WC gives Mo7CrN8 (P3m1, No. 156) (remark: doubtful: it includes the strain energy of another functional's geometry) an E_form of -0.6 eV atom⁻¹.

PET-OMat-S (machine-learned potential) predicts that SrAgMnAs2 (I-4m2) has an E_form of -0.5 eV atom⁻¹.